Computed values

| crystal | space group | system | theory | remark | result |
|---|---|---|---|---|---|
| Ni3PdPt2O9 | P-3 | - | r2SCAN+U | - | shear modulus 81 GPa; Young's modulus 214 GPa |
| cubic K4In4Ge19 | P-43n, no. 218 | (310) surface | r2SCAN | may be polar | surface energy 0.7 J/m² |